[PBEsol+DMFT] YMnPt6 [P4/mmm], Pd substituting for Pt (next to 8 Pt and 4 Y), 1 in 24: largest lasting moment of a d shell in the paramagnet = 4.058 μB, largest instantaneous moment of a d shell = 4.148 μB
[PBEsol+DMFT] LiLuNiGe [F-43m, No. 216]: largest lasting moment of a d shell in the paramagnet = 0.000 μB, largest instantaneous moment of a d shell = 0.987 μB
[PBEsol+DMFT] CaMnF6 [C2/m], (100) surface, 7.8 Å film: largest lasting moment of a d shell in the paramagnet = 2.941 μB, largest instantaneous moment of a d shell = 3.091 μB
[PBEsol+DMFT] D019 Fe3Ge [P63/mmc, No. 194], nickel on the iron site, x_Ni = 8.33%: largest lasting moment of a d shell in the paramagnet = 1.711 μB, largest instantaneous moment of a d shell = 2.295 μB
[PBEsol+DMFT] SrTa2Nb2O6 [P4/mmm, No. 123], molybdenum on the tantalum site, sublattice concentration 1/6: largest lasting moment of a d shell in the paramagnet = 0.785 μB, largest instantaneous moment of a d shell = 1.780 μB
[PBEsol+DMFT] cobalt (Co) [P6/mmm, No. 191], (0001) surface plane, 4.0 Å thick film: largest lasting moment of a d shell in the paramagnet = 1.567 μB, largest instantaneous moment of a d shell = 1.828 μB, mass enhancement of the quasiparticles = 2.619
[PBEsol+DMFT] Mg2FeGa3 [P63/mmc, No. 194]: largest lasting moment of a d shell in the paramagnet = 0.937 μB, largest instantaneous moment of a d shell = 1.944 μB
[PBEsol+DMFT] MnPt3Al2 [P4/mmm, No. 123], cobalt on the platinum site (next to 8 Al and 4 Pt), sublattice concentration 1/12: largest lasting moment of a d shell in the paramagnet = 3.926 μB, largest instantaneous moment of a d shell = 4.020 μB